Calculated properties

SiO2/Si(001) (biaxial strain: 1.5%, compressive), Si atom (bonded to 1 O at 1.64 Å and 3 Si at 2.30 to 2.33 Å; 2.4 Å into the Si from the interface) in a stack / HSE06 (remark: one small model of the interface) / IAO partial charge on Si in the ground state 0.47 e
HfO2/SiO2 on Si(001), Si atom (bonded to 1 O at 1.70 Å and 2 Si at 2.42 to 2.43 Å; 0.0 Å from the defect's centre; 0.1 Å into the Si from the Si/SiO2 interface at the channel's lower face) at a Si dangling bond (backed by two Si and one O) (charge -1; 0.1 Å into the Si from the Si/SiO2 interface at the channel's lower face) in a stack / HSE06 (remark: one small model of the interface) / IAO partial charge on Si in the ground state 0.20 e